Crystal & Symmetry & Theory & ΔHf [eV atom⁻¹] \\
\hline
InTi5 & No. 38 & GGA-PBEsol & -0.06 \\